Computed values

the reaction Co(PF3)4* → Co(PF3)3* + PF3* on Co/Si-terminated CoSi2(110) by rev-vdW-DF2 => d$_{TS}$(Co-P), breaking bond 2.22 Å, magnitude of the TS imaginary frequency with the slab atoms held fixed 52 cm-1, Q$_{ads}$^TS (Bader, net) -0.54 e, zero-point energy correction to the forward activation energy 0.00 eV